Computed values

formula & system & functional & remark & result \\
\hline
α-cristobalite SiO2(101) with 4.9 F per nm² & etch step (*O)SiF3 + CF4(g) → *OCF3 + SiF4(g) (CF4 breaking the last Si-O back bond; once the site has reacted with 2 HF), 1.63 nm² cell & transition-state theory on r²SCAN+rVV10 & this method missed its lab check on barriers & log₁₀[r(1 Torr, 25 °C)/s⁻¹] for reaction from the gas phase (r per free site) -54.1; log₁₀[r(1 Torr, 250 °C)/s⁻¹] for reaction from the gas phase (r per free site) -30.4; log₁₀[r(1 Torr, 600 °C)/s⁻¹] for reaction from the gas phase (r per free site) -17.6; log10 of the forward rate constant (s⁻¹) at 25 °C, starting from the adsorbed reactant -46.9; log10 of the forward rate constant (s⁻¹) at 250 °C, starting from the adsorbed reactant -22.0 \\
Cl-covered Si(001)-2×1, strained by −1.5% in its plane & reaction GeH4(g) + Cl* → H* + GeH3Cl(g) (exchange with a surface group; the two bonds swap partners) at a surface Si atom, 2.29 nm² cell & transition-state theory on RPBE//r²SCAN+rVV10 & not checked against measurements & log10 of the gas-surface reaction rate in s⁻¹ per free site at a reactant gas pressure of 1 Torr and 400 °C -14.4; log10 of the gas-surface reaction rate in s⁻¹ per free site at a reactant gas pressure of 1 Torr and 600 °C -10.3; log10 of the gas-surface reaction rate in s⁻¹ per free site at a reactant gas pressure of 1 Torr and 800 °C -7.7; log10 of the gas-surface reaction rate in s⁻¹ per free site at a reactant gas pressure of 1 Torr and 1000 °C -5.9 \\